Calculated properties

crystal & symmetry & case & method & result \\
\hline
RuSr$_3$S$_6$ & No. 167 & - & AM05 & D(E) averaged from about 0.4 eV below to about 0.4 eV above E$_F$ 0.744 states/eV per atom \\
ZnHgTe2 & P21/m & - & rev-vdW-DF2 & atomic volume 31.4 Å³/atom \\
C$_{16}$Co$_2$F$_{24}$Se$_8$ & No. 2 & lattice fixed to that of C$_{16}$Co$_2$F$_{24}$S$_8$ & r²SCAN+rVV10 & computed energy gap 0.36 eV \\
double perovskite TaLa$_2$LiO$_6$ & - & pressure: 12 GPa & r²SCAN & electron band mass 1.74 m_e \\